crystal  symmetry  functional  remark  ΔH_f [eV/atom]
PbIn2Br6  No. 146  rSCAN  doubtful: it includes the strain energy of another functional's geometry  -1.04